First-principles data

HfZrO4 (HZO) (space group P21), Pt_Hf center, alloy with an ordered atomic arrangement by r²SCAN (remark: the spin is unsure) => local moment on the Pt atom (charge +2, in its PAW sphere) 0.59 μB, local moment on the Pt atom (charge -1, in its PAW sphere) 0.62 μB